Compound; Symmetry; Case; Theory; Remark; Result; lab value
hafnon (HfSiO4); -; Ru atom occupying a Hf lattice site, 1 in every 8 substituted; r²SCAN; -; "net spin moment of the cell 4 μB; largest spin moment on one atom 2.615 μB"; -
(100) Ni2LaGeN surface; Cmcm; film thickness 7.3 Å; r²SCAN; -; surface energy 1.59 J/m²; -
PtTi; -; thin film exposing the (110) face, thickness ~8 Å, Au replacing the outermost Pt atoms; HSE06; -; work function 4.30 eV; -
(11-20) Hf2S surface; P-3m1; film thickness 8.5 Å; r2SCAN+SOC; doubtful: it includes the strain energy of another functional's geometry; surface energy 1.89 J/m²; -
chalcopyrite MgSiAs2; I-42d; Sn substituting for As, 1 in 32; LDA; -; "net spin moment of the cell 1 μB; largest spin moment on one atom 0.412 μB"; -
PdNi2Al3; P4/mmm; (101) surface, 8.3 Å film; HISS; doubtful: it includes the strain energy of another functional's geometry; surface energy 2.24 J/m²; -
LaSr2SbO6; P21/c; neutral missing Sb atom, 40-atom cell, μi = μi(pure element); r2SCAN+rVV10; -; formation energy 13.60 eV; -
Cd2Zn4STe5; Cm; -; PBEsol; -; volume 28.3 Å³ per atom; -
(110) In3Se4 surface; C2/m; film thickness 3.8 Å; HSE06; doubtful: a missing or small moment may come from starting with too little spin, or none; calculated band gap 0.00 eV; In3Se4 (phase not stated): optical gap 0.55 eV (approximate, self-doped n-type)
GaIn2As2Sb; P-3m1; -; PET-OMat-S (machine-learned potential); -; formation energy 0.01 eV per atom; -
Sn2InAu8; C2/m; -; vdW-DF; doubtful: it includes the strain energy of another functional's geometry; formation energy 0.11 eV per atom; -
Mn3Cr2V; P4/mmm; Co atom occupying a Cr lattice site, 1 in every 8 substituted; r²SCAN; doubtful: the cells may be in different spin or electronic states, so their differences needn't come from the stated change; density of states within about 0.4 eV of the Fermi level 0.457 states/eV per atom; -
Ga7Cu2Sr3; C2/m; -; PBEsol; -; elastic Debye temperature 310.4 K; -
(11-20) CuYS2 surface; P3m1; film thickness 3.9 Å; r²SCAN; -; calculated band gap 2.22 eV; -
RhIr2; Immm; Co atom occupying a Rh lattice site, 1 in every 9 substituted; r²SCAN; doubtful; net spin moment of the cell 2.466 μB; -
ZnCs2Cl2F3; Cmmm; -; LDA; -; formation energy -2.35 eV per atom; -